First-principles data

a B27-titanium monoboride(1 1 0) slab (8.1 Å film) was studied in DFT (LDA), where its electron work function equals 4.14 eV.
Within DFT-r2SCAN, an IrAl2(10-10) slab in P-62m (6.1 Å film) is found to have an electron work function of 4.67 eV.